Computed values

formula & symmetry & system & functional & remark & surface formation energy [J/m2] \\
\hline
tetragonal CaCu$_{2}$GeS$_{4}$ & I$\bar{4}$2m & (100) slab, slab thickness = 11.6 Å & DFT-HSE06 & - & 0.65 \\
trigonal ordered TaW$_{4.5}$Mo$_{0.5}$ & P$\bar{3}$m1 & (10$\bar{1}$0) slab, slab thickness = 11.6 Å & DFT-HSE06 & doubtful: it includes the strain energy of another functional's geometry & 3.86 \\
orthorhombic Ni$_{2}$GaGe$_{2}$ & Pmmn & (100) slab, slab thickness = 8.0 Å & SG4 & doubtful: it includes the strain energy of another functional's geometry & 1.07 \\
Nb2VSe4 & C2/m & (010) surface, 3.4 Å film & DFT-r2SCAN & not the ground state & 0.71 \\
orthorhombic K$_{3}$F$_{2}$Br & Immm & (100) slab, slab thickness = 10.7 Å & SevenNet-0 (machine-learned potential) & - & 0.27 \\
orthorhombic GaAl$_{2}$B$_{2}$N$_{5}$ & Imm2 & (010) slab, slab thickness = 7.1 Å & MACE-MPA-0 (machine-learned potential) & - & 2.44 \\
monoclinic CuSnSbSe$_{3}$ & P2$_{1}$/m & (100) slab, slab thickness = 8.1 Å & DFT-r2SCAN & doubtful: it includes the strain energy of another functional's geometry & 0.18 \\
monoclinic Y$_{3}$Cu$_{2}$Zn$_{4}$ & C2/m & (001) slab, slab thickness = 22.7 Å & DFT-r2SCAN & - & 1.10 \\
CaAg2GeF8 & Cmmm & (010) surface, 3.8 Å film & DFT-r2SCAN & - & 0.12 \\
hexagonal Ba$_{2}$PdCuP$_{2}$ & P$\bar{6}$m2 & (11$\bar{2}$0) slab, slab thickness = 6.2 Å & GAM & doubtful: it includes the strain energy of another functional's geometry & 0.57 \\
tetragonal SrPtAuSn$_{2}$ & P4/nmm & (100) slab, slab thickness = 7.0 Å & PET-OMAD-S (machine-learned potential) & doubtful: the cell's symmetry or starting geometry may have kept it from a lower structure & 0.76 \\
hexagonal La$_{2}$CuZnSi$_{2}$ & P$\bar{6}$m2 & (11$\bar{2}$0) slab, slab thickness = 8.3 Å & DFT-PBEsol & - & 1.41 \\